Rh₂PdAuNi₄Ge₄ in I4mm; DFT-LDA (remark: doubtful: it includes the strain energy of another functional's geometry); energy of mixing from RhPdNi2Ge2 and RhAuNi2Ge2 in the P4mm structure: -5.046 meV/atom